HfZrO$_{4}$ (Pc, monoclinic), W-La pair ($\mathrm{W_{Hf}}$–$\mathrm{La_{Zr}}$), polar orthorhombic phase, Hf and Zr in alternate (001) planes, charge -1, spin 1, about C1 symmetry, nucleus: Zr with 7 O at 2.04 to 2.25 Å, 3.43 Å from the atom with the most spin by DD-PBE0 on HSE06 geometries (remark: hardly checked against measurements for such a metal; the isotropic part is numerically unsure by about 3 MHz; the isotropic part lacks core polarization) -> isotropic ⁹¹Zr hyperfine coupling a -5.97 MHz
monoclinic ZrO2 (P21/c), Sr on Zr's site next to Ta on Zr's site, charge 0, spin 1/2, about C1 symmetry, nucleus: Zr with 7 O at 2.03 to 2.47 Å, 2.04 Å from the atom with the most spin by HSE06 (remark: this charge is never the stable one; the isotropic part is numerically unsure by about 3 MHz; the isotropic part lacks core polarization) -> isotropic ⁹¹Zr hyperfine coupling a 14.8 MHz